{"formula": "one H atom captured by and sitting in an O vacancy of amorphous Ga2O3", "case": "Ga–H–Ga bridge in charge state 0, bonds of 1.75 and 1.78 Å, min. H···O separation 2.38 Å", "xc": "r2SCAN meta-GGA", "remark": "a learned potential made the glass", "Bader net charge on hydrogen [e]": -0.48}
{"formula": "H interstitial in low-density amorphous InGaZnO4 (5.24 g/cm³)", "case": "H sitting 1.74 Å from the Zn it is bonded to, first O neighbour of H at 2.22 Å, defect in the 0 charge state", "xc": "r2SCAN meta-GGA", "remark": "a learned potential made the glass", "Bader net charge on hydrogen [e]": -0.07}